Simulation summary

monoclinic BaMoO$_4$ (P2$_1$/m, no. 11), substitutional Co impurity at the Mo site (Co$_{Mo}$) / r2SCAN with HSE06 band edges / transition level above valence band (-2/-3) 4.52 eV / transition level below conduction band (-2/-3) 1.08 eV
orthorhombic Rh$_8$Zn$_5$B$_4$ (Cmmm, no. 65), (010) surface, top layer a half-occupied layer of Zn, then 2 Rh / r²SCAN / surface energy 1.83 J/m²
orthorhombic La$_4$SiO$_8$ (Pnma, no. 62), O vacancy (V$_{O}$), 8d site (0.0, 0.51, 0.26) / DD-RSH-CAM / transition level above valence band (+2/+1) 4.84 eV / transition level below conduction band (+2/+1) 2.22 eV / transition level above valence band (+1/0) 5.63 eV / transition level below conduction band (+1/0) 1.43 eV / transition level above valence band (0/-1) 6.03 eV / transition level below conduction band (0/-1) 1.03 eV
MgZr3N (Pm-3m), (111) surface, ending in half a plane of N over MgZr3 / r²SCAN / surface energy 1.90 J/m²
orthorhombic CuSe$_2$ (Pnnm, no. 58), (010) surface, top layer Se, then Cu / r²SCAN / work function 5.19 eV
CdTe, substitutional P impurity at the Te site (P$_{Te}$) / HSE / net spin moment (charge -1) 0 μB
tetragonal CuBe$_2$GaTe$_4$ (I$\bar{4}$2m, no. 121), (Be_Cu + Cu_Be) defect complex, charge: 0 / r2SCAN+rVV10 / energy to exchange two nearby atoms 0.18 eV
orthorhombic BeSeO$_3$·H$_2$O (P2$_1$2$_1$2$_1$, no. 19), substitutional S impurity at the O site (S$_{O}$), Wyckoff position 4a at (0.21, 0.83, 0.88), chemical potentials most favourable to the defect / r2SCAN with HSE06 band edges / formation energy with Fermi level at valence band top (charge +2) 2.05 eV / formation energy with Fermi level at valence band top (charge +1) 2.68 eV / formation energy with Fermi level at valence band top (charge 0) 4.13 eV / formation energy with Fermi level at valence band top (charge -1) 9.33 eV / formation energy with Fermi level at valence band top (charge -2) 15.04 eV